Simulation summary

Within PET-OMat-S (machine-learned potential), the ordered HgS$_{0.5}$Se$_{0.5}$(010) surface (Cm) (film thickness 4.3 Å) is found to have an E$_{surf}$ of 0.07 J m⁻².

the Ag$_{3}$Cd(0001) surface (P6$_{3}$/mmc) (film thickness 7.1 Å) was studied in MACE-MPA-0 (machine-learned potential), where its E$_{surf}$ equals 0.65 J m⁻².

Within MACE-MPA-0 (machine-learned potential), the CdGePAs(11-20) surface (R3m) (film thickness 6.1 Å) is found to have an E$_{surf}$ of 0.19 J m⁻².

the HfGeO$_{4}$(100) surface (Cmmm) (film thickness 6.5 Å) was studied in GGA-PBE, where its E$_{surf}$ equals 0.62 J m⁻².

the zinc-blende BeTe(110) surface (film thickness 5.9 Å) was studied in revPBE, where its E$_{surf}$ equals 0.43 J m⁻².

Within rigid-ion Morse (force field), the LiNbO3-type ZnSnO$_{3}$(11-20) surface (film thickness 10.7 Å) is found to have an E$_{surf}$ of 1.98 J m⁻².

Within MACE-MPA-0 (machine-learned potential), the Li$_{2}$GeO$_{3}$(100) surface (Cmc2$_{1}$) (film thickness 4.8 Å) is found to have an E$_{surf}$ of 0.61 J m⁻².

The (010) surface of NbMnP (Pnma) (5.4 Å film) was studied in r²SCAN (remark: doubtful: it includes the strain energy of another functional's geometry), where its E$_{surf}$ equals 2.18 J m⁻².